trigonal NaLiNb₂Se₄ (space group P-3m1, trigonal), 300 K; r²SCAN; lattice thermal conductivity along the a axis within a single 100 nm grain: 7.8 W/(m·K); b-axis κph within one 100 nm crystallite: 7.8 W/(m·K); single-grain lattice thermal conductivity κl (c axis, 100 nm grain): 1.5 W/(m·K)
triclinic SrCuCr₂O₈ (space group P-1, triclinic), 300 K; r²SCAN; lattice thermal conductivity along the a axis within a single 100 nm grain: 1.1 W/(m·K); b-axis κph within one 100 nm crystallite: 1.7 W/(m·K); single-grain lattice thermal conductivity κl (c axis, 100 nm grain): 1.0 W/(m·K)
GaCrSnO6 (space group P42nm), at 600 K; r²SCAN+U; lattice thermal conductivity along the a axis within a single 100 nm grain: 3.0 W/(m·K); b-axis κph within one 100 nm crystallite: 3.0 W/(m·K); single-grain lattice thermal conductivity κl (c axis, 100 nm grain): 2.9 W/(m·K)
tetragonal Zn₂PtO₄ (space group P4₃22, tetragonal), 300 K; r²SCAN; lattice thermal conductivity along the a axis within a single 100 nm grain: 6.2 W/(m·K); b-axis κph within one 100 nm crystallite: 6.2 W/(m·K); single-grain lattice thermal conductivity κl (c axis, 100 nm grain): 7.2 W/(m·K)
monoclinic Li₄Ca₃Si₂N₆ (space group C2/m, monoclinic), 600 K; r²SCAN; lattice thermal conductivity along the a axis within a single 100 nm grain: 2.4 W/(m·K); b-axis κph within one 100 nm crystallite: 2.1 W/(m·K); single-grain lattice thermal conductivity κl (c axis, 100 nm grain): 2.3 W/(m·K)
triclinic PdVF₆ (space group P-1, triclinic), 600 K; r²SCAN+U; lattice thermal conductivity along the a axis within a single 100 nm grain: 2.1 W/(m·K); b-axis κph within one 100 nm crystallite: 2.1 W/(m·K); single-grain lattice thermal conductivity κl (c axis, 100 nm grain): 2.5 W/(m·K)
orthorhombic SrY₂Se₄ (space group Cmcm, orthorhombic), 300 K; r²SCAN+rVV10; lattice thermal conductivity along the a axis within a single 100 nm grain: 2.1 W/(m·K); b-axis κph within one 100 nm crystallite: 1.4 W/(m·K); single-grain lattice thermal conductivity κl (c axis, 100 nm grain): 1.3 W/(m·K)
zircon-type YbAsO₄, 600 K; r²SCAN; lattice thermal conductivity along the a axis within a single 100 nm grain: 3.2 W/(m·K); b-axis κph within one 100 nm crystallite: 3.2 W/(m·K); single-grain lattice thermal conductivity κl (c axis, 100 nm grain): 4.0 W/(m·K)